DFT results

formula	symmetry	system	theory	computed direct band gap [eV]	median ħω of optical transitions [eV]	strain energy per atom [meV per atom]	σ_uniaxial (tensile > 0) [GPa]
SiSSe	P21/c	+2% uniaxial strain along [001], other dimensions held	HSE06+D3	3.946	7.780	1.627	1.048